Calculated properties

| Formula | Method | Remark | Result |
|---|---|---|---|
| In0.8125Ga0.1875As0.1875Sb0.8125/In0.625Al0.375Sb on In0.625Al0.375Sb(001) | HSE06 + spin-orbit coupling | a layer has next to no gap | electron barrier from In0.8125Ga0.1875As0.1875Sb0.8125 into In0.625Al0.375Sb 0.649 eV; hole barrier from In0.8125Ga0.1875As0.1875Sb0.8125 into In0.625Al0.375Sb 0.0992 eV; theoretical energy gap of In0.8125Ga0.1875As0.1875Sb0.8125 0.0103 eV; theoretical energy gap of In0.625Al0.375Sb 0.759 eV |
| Ge0.46875Si0.53125/Si0.6875Ge0.28125Sn0.03125 heterojunction, pseudomorphic on Ge(001) | HSE06 + spin-orbit coupling | - | electron barrier from Ge0.46875Si0.53125 into Si0.6875Ge0.28125Sn0.03125 -0.0955 eV; hole barrier from Ge0.46875Si0.53125 into Si0.6875Ge0.28125Sn0.03125 0.0700 eV; theoretical energy gap of Ge0.46875Si0.53125 0.646 eV; theoretical energy gap of Si0.6875Ge0.28125Sn0.03125 0.620 eV |
| InAs/Hg0.125Zn0.375Cd0.5Se0.5625Te0.4375 heterojunction, pseudomorphic on InAs(110) | HSE06 + spin-orbit coupling | this method failed a lab check: barrier for electrons | electron barrier from InAs into Hg0.125Zn0.375Cd0.5Se0.5625Te0.4375 0.542 eV |
| β-AlGaO3/β-Ga1.25Al0.75O3 heterojunction, pseudomorphic on β-Ga1.25Al0.75O3(010) | a dielectric-dependent hybrid + spin-orbit coupling | - | electron barrier from β-AlGaO3 into β-Ga1.25Al0.75O3 -0.334 eV; theoretical energy gap of β-AlGaO3 6.34 eV; theoretical energy gap of β-Ga1.25Al0.75O3 5.97 eV |